Simulation summary

skippenite (Bi2TeSe2) [R-3m] by r2SCAN + SOC (remark: The undoped crystal's own electrons and holes change the coefficient by 10 μV/K or more up to 10¹⁹ per cm³ at 300 K, up to 10²⁰ at 600 K and up to 10²⁰ at 900 K, and the second set's often at heavier doping and lower temperature too. Those values, of which some even have their sign reversed, hang on the gap, and on giving electrons and holes the same relaxation time. r2SCAN usually makes a gap too narrow. HSE06 gives these bands a gap of 0.19 eV) -> relaxation-time-normalized electrical conductivity of the undoped crystal parallel to the a axis at 300 K 0.33 ×10¹⁸ per Ω m s, relaxation-time-normalized electrical conductivity of the undoped crystal parallel to the a axis at 600 K 2.1 ×10¹⁸ per Ω m s, relaxation-time-normalized electrical conductivity of the undoped crystal parallel to the a axis at 900 K 5.1 ×10¹⁸ per Ω m s, undoped conductivity σ along lattice vector c divided by scattering time τ at 300 K 0.037 ×10¹⁸ per Ω m s, undoped conductivity σ along lattice vector c divided by scattering time τ at 600 K 0.28 ×10¹⁸ per Ω m s, undoped conductivity σ along lattice vector c divided by scattering time τ at 900 K 0.85 ×10¹⁸ per Ω m s
B33 HfNi by PBEsol + SOC -> Δ_SC 0.017 meV, London penetration depth λ_L 62 nm, coherence length ξ 3400 nm, electronic heat capacity coefficient renormalised by electron-phonon coupling 3.8 mJ/(K² mol of formula units), density of states at the Fermi level for both spins 0.58 per eV per atom, plasma frequency 3.8 eV
Ag2S3Si [Cmc21, #36] by r2SCAN + SOC -> S (undoped, τ ∝ 1/DOS, 900 K) -929 uV/K
Ag2CdZn3Ga2S8 [P1] by r2SCAN meta-GGA (remark: signs depend on the cell's orientation) -> r52 -0.03 pm/V, r32 -0.02 pm/V, r12 -0.02 pm/V, r63 -0.01 pm/V, r61 0.01 pm/V, r33 -0.01 pm/V